Simulation summary

Crystal & Symmetry & Method & Shear modulus (Hill average) [GPa] & Young's modulus (Hill average) [GPa] & Elastic constant C11 [GPa] & Elastic constant C12 [GPa] & Elastic constant C13 [GPa] & Elastic constant C33 [GPa] \\
\hline
Li$_{4}$AgCuBi$_{2}$ intermetallic & R3m & PET-OMat-S (machine-learned potential) & 14.58 & 39.16 & 75.42 & 29.50 & 18.70 & 89.07 \\